With PBE0, we obtain for Ga₅N₃As₂ [C2, monoclinic] a calculated energy gap of 2.1 eV.

Calculations on chalcopyrite MgGeSb₂ with LC-ωPBE yield a calculated energy gap of 5.1 eV.

With DFT (LDA), we obtain for LaNiCuSi₂ [P4/nmm, tetragonal] a calculated energy gap of 0.0 eV.

With HISS, we obtain for MgAg₂GeS₄ (100) [I-4, tetragonal] (14.1 Å film) a calculated energy gap of 2.7 eV.

With hybrid DFT (HSE06), we obtain for MgCdHgZnS4 [I-4] a calculated energy gap of 2.4 eV.

Calculations on titanium (11-20) [R-3m, rhombohedral] (4.3 Å film) with DFT-PBEsol yield a calculated energy gap of 0.0 eV. When bulk Ti (P63/mmc) is measured, the band gap is 0 eV (a metal, no gap).

Calculations on V₃Ru₄Zn [R-3m, rhombohedral] with DFT (r2SCAN) yield a calculated energy gap of 0.0 eV.

Calculations on the (11-20) surface of Pb2CdSeTe2 [P3m1] (6.6 Å film) with hybrid DFT (HSE06) yield a calculated energy gap of 1.2 eV.